Computed values

[DFT (r2SCAN)] HfO2 (#29), Sr-on-Hf substitution next to a N-on-O substitution, charge +2, at a 3-fold site of O, C1 symmetry, local vibrational mode: the highest of 2 (remark: its lab check passed, but had no case like this): ν_harm = 1120 cm^-1, harmonic vibrational frequency with the defect's ¹⁴N replaced by ¹⁵N = 1098 cm^-1, harmonic vibrational frequency with ¹⁸O substituted for ¹⁶O at an O site 1.35 Å from the defect N atom = 1102 cm^-1
[HSE06-D3(BJ)//r2SCAN+rVV10 with a ωB97M-V cluster correction] β-Si3N4(0001) with OH and NH coverages of 6.0 and 6.0 nm⁻², etch step (*N)2(*NH)Si(OH) + H2O(g) → (*N)(*NH)Si(OH)2 + *NH (H2O breaking the Si-N back bond (to *N), with a neighbouring group of the surface as the proton's relay), in-plane cell area of 1.50 nm² (remark: r2SCAN+rVV10 missed its lab check on barriers; the saddle may be that of another motion; the surface is metastable, as it has a lower form): activation energy Ea with respect to the adsorbed reactant state = 2.02 eV, energy of the transition state with respect to the infinitely separated reactants = 1.46 eV, backward barrier = 0.73 eV
[PBEsol + non-self-consistent spin-orbit coupling on rescaled r2SCAN geometries] OsSi (#221), freestanding 3.09-nm-thick (100)-oriented thin film, 21-atomic-layer slab, Si termination on both surfaces, 300 K, current ∥ [011] (remark: not checked against measurements; functionals differ widely on its moments; run without spin, though it may be magnetic): ballistic conductance normalised to width = 17.1 G₀/nm, area-normalized ballistic conductance = 0.430 ×10¹⁵ S/m², area-normalized ballistic conductance relative to bulk = 1.26, ratio of electrical conductivity to that of the bulk for a common constant relaxation time = 0.807
[DFT (r2SCAN)] cubic Y2O3, Fe-on-Y substitution, ground-state structure at each charge state q (remark: not checked against measurements): relaxation volume ΔV_rel of the 0 charge state = -11.9 Å³